First-principles data

compound  space group  system  functional  result
NbBSi$_2$(11$\bar{2}$0) surface  R3m, #160  7.8 Å slab  DFT (PBEsol)  mean nearest-neighbor separation 2.212 Å; geometric slab thickness excluding atomic radii 6.920 Å; minimum atomic pair distance r$_{min}$ 2.060 Å
Al$_2$InGa$_3$Sb$_6$(10$\bar{1}$0) surface  P31m, #157  19.7 Å slab  hybrid DFT (HSE06)  electron affinity 3.73 eV